First-principles data

BaSrNCl (space group R3m, rhombohedral) was studied in GGA-PBEsol, where its frequency of the lowest Γ-point optical mode (negative values denote imaginary frequencies) equals 81.93 cm⁻¹.